Calculated properties

Formula; Symmetry; Case; Functional; Remark; Result
amorphous Si3N4 with 4.3 NH2 and 4.3 NH per nm²; -; "etch step (*N)2SiF2 + HF(g) + H2O(g) → (*N)SiF3 + *NH + H2O(g) (HF breaking the Si-N back bond, with H2O as the proton's relay; once the site has reacted with 1 HF), at the Si that starts bonded to F at 1.59, F at 1.60, N at 1.71 and N at 1.73 Å, whose 1.71 Å bond breaks, 1.16 nm² cell"; RPBE//r2SCAN+rVV10; "r2SCAN+rVV10 missed its lab check on barriers; a proton is already shared or passed in the adsorbed state; its edge-sharing tetrahedra may be unusually reactive; one patch of a glass that a learned potential made; one site of one small amorphous model; the surface is metastable, as it has a lower form"; activation barrier (from the adsorbed state) 1.47 eV
amorphous Ga2O3; -; reaction Ga-O + HCl → Ga-Cl + H-O of one molecule with one Ga-O bond, at one 1.79 Å bond picked for a low transition state and for a low product, with the attacked Ga bonded to 4 O, and the leaving O to 2 Ga at an angle of 103° to the bond, in the product; r2SCAN+rVV10; "a learned potential made the glass; other bonds change too; the molecule falls apart with no barrier; the attacked bond doesn't fully break"; "distance from the attacked Ga to the leaving O 2.05 Å; distance from the attacked Ga to the molecule's Cl 2.29 Å; distance from the molecule's Cl to the transferred H 3.81 Å; distance from the leaving O to the transferred H 0.98 Å"
the gas-phase dissociation Pt(OH)(acac) → Pt(acac) + OH; -; acac: acetylacetonato; PBE0-D3(BJ)//ωB97X-D3(BJ); not checked against measurements; bond dissociation energy at 0 K 3.58 eV
ZrCp(NMe2)3 adsorbed on bare wurtzite ZnO(10-10); -; adsorbed without dissociation, 0.54/nm²; HSE06-D3//r2SCAN+rVV10; "not checked against measurements; partly dissociated, with a bond stretched by over 18%"; adsorption energy (negative if bound) -3.18 eV
product-side complex on the gas-phase ligand-exchange pathway from Hf(CH₃O)₂(CH₃)₂ + Al(CH₃)₃ to Hf(CH₃O)(CH₃)₃ + Al(CH₃O)(CH₃)₂; -; calculated as a singlet; ωB97X-D3(BJ); -; "entropy at 298 K and 1 bar relative to the separated reactants -189.8 J/(mol K); O-Al distance (additional bond between the two reactants) 1.84 Å; O-Al Mayer bond order (additional bond between the two reactants) 0.60; total Hirshfeld charge on the first reactant's atoms 0.16 e"
3C-SiC; F-43m; Rh on Si's site, 3C polytype, charge -1, spin 1, about Cs symmetry, nucleus: C with 3 Si at 1.84 to 1.87 Å and 1 Rh at 2.02 Å, 2.02 Å from the atom with the most spin, mean of 2 alike; r2SCAN on HSE06 geometries; the ground state is unsure; net spin on the atom (in its Voronoi cell) 0.108 electrons
Mn substituting for Mo at the coincidence interface of tetragonal MoSi₂(110) with Ti(0001); -; 0.71 nm² of interface per solute atom, supercell with 4:9 surface cells, rotation angle 0.1°, in-plane strains in Ti of 2.8% and 2.5%; DFT (PBEsol); "the same calculation in r2SCAN missed its lab check; an idealized interface, with no sites tried inside the Ti; the conductor would break within itself first"; Rice-Wang change in the work of separation per solute atom (negative if embrittling) (solute on the MoSi2 fracture surface) -0.03 eV
hexagonal pentatitanium trisilicide; P6₃/mcm; Zr-for-Si substitution; DFT (r2SCAN); not checked against measurements; solution energy (against bulk Zr and bulk Si) 4.26 eV
monoclinic HfO₂(001) film with TaN(001) top and bottom electrodes; -; "Hf atom (bonded to 5 O at 1.99 to 2.25 Å and 1 Cl at 2.52 Å; bonded to the added Cl; 3.5 Å into the monoclinic HfO2(001) from the electrode's outer plane) at Cl on O's site (2.2 Å into the monoclinic HfO2(001) from the electrode's outer plane) in a stack"; LAK ΔSCF on r2SCAN geometries; "atoms' shifts narrowly missed their lab check; one small model of the interface; the stack has a lower, rebuilt form; a final state screened by an electron from the metal, up to 1 eV under the poorly screened one; the oxide's binding energies are probably too high"; difference of the Hf 4f binding energy from that of gaseous HfF4 (the solid's counted from the Fermi level, and the gas's from the vacuum level) -8.27 eV
CF₃ on am-Al₂O₃ with a surface OH concentration of 7.2×10¹⁴ cm⁻²; -; adsorbed without dissociation, 0.90/nm²; r2SCAN+rVV10; "one small patch, and a learned potential made the glass; the surface is metastable, as it has a lower form"; "deformation energy of the surface 0.01 eV; deformation energy of the adsorbate 0.01 eV; interaction energy of the deformed adsorbate and surface -0.45 eV; nonlocal dispersion term of the adsorption energy -0.21 eV; zero-point energy change on adsorption 0.02 eV; highest harmonic wavenumber of the adsorbate 1204 cm-1"
Ir atom inserted into amorphous TiO₂; -; net charge +3, mean of per-cell minimum-energy sites; DFT (r2SCAN); "this method missed its lab check; a learned potential made the glass"; distance from Ir to its nearest atom 1.99 Å
bare Ta(110) surface; -; "surface Ta atom (bonded to 2 H and 10 Ta, and to Si of the adsorbate; 0.1 Å above the adsorbate-free surface's top heavy atom; one of 2 alike) beside reacted trisilylamine (split into H3NSi3 (on Ta) and 6 × H (on Ta)), adsorbed at an areal density of 0.81/nm²"; r2SCAN on r2SCAN+rVV10 geometries; other products may be lower; "Bader charge of Ta (ground state) 0.46 e; Bader charge of Ta (with the core hole, counting its charge) -0.32 e; range of the initial-state Ta 4f7/2 shifts over the like atoms (highest less lowest) 0.16 eV"
clean InP(110) slab; -; "reaction Sb(CH3)3(g) → Sb(CH3)2* + CH3* (dissociative adsorption; Sb(CH3)2 goes to the P atom and CH3 to the In atom) at two bonded surface atoms (bare In and bare P), cell area 1.47 nm²"; r2SCAN+rVV10; charges from the smooth valence density; "total Bader charge of the atoms that came from the gas (at the transition state) 0.07 e; total Bader charge of the atoms that came from the gas (with the products adsorbed) -0.05 e"
C; Fd-3m; B on C's site next to O on C's site, charge 0, spin 1/2, about Cs symmetry, nucleus: C with 4 C at 1.53 to 1.54 Å, 3.71 Å from the atom with the most spin, mean of 2 alike; hybrid DFT (HSE06); -; "isotropic ¹³C hyperfine coupling a 11.2 MHz; axial ¹³C hyperfine coupling b (A∥ = a + 2b) 1.39 MHz; net spin on the atom (in its Voronoi cell) 0.010 electrons; net s spin on the atom (in its PAW sphere) 0.002 electrons; net p spin on the atom (in its PAW sphere) 0.005 electrons"
amorphous indium zinc oxide with an atomic In:Zn ratio of 5:1; -; "O atom (bonded to 3 In and 1 Zn; 3.10 Å from the defect) at an O vacancy holding one H (charge +1; as H on metal; the missing O was bonded to 1 In and 2 Zn; nearest metals Zn at 1.8 Å, Zn at 1.9 Å, In at 2.0 Å, In at 3.2 Å and In at 3.7 Å)"; LAK on r2SCAN geometries; "such values missed their lab check; a learned potential made the glass"; quadrupole coupling C_Q of ¹⁷O 1.44 MHz
thermal ALD of TiSi2 on Si-terminated C49-TiSi2(021) (axes a < c < b) from Ti(CH3)2Cp2, then SiH2Cl2; -; doses: 10 Pa for 2 s then 100 Pa for 10 s, with 5 s purges; a mean-field microkinetic model on optB88-vdW//rev-vdW-DF2 (worse than guessing on published processes); "this model missed its lab check; the model has no sink for the precursor's carbon, so any that stays limits growth; some by-products' volatility is assumed; no growth of TiSi2, with solid SiC favoured; that may be false, as this functional puts deposition too far uphill"; "net Si growth per cycle (300 °C) 0.00 atoms/nm²; net Ti growth per cycle (300 °C) 0.00 atoms/nm²"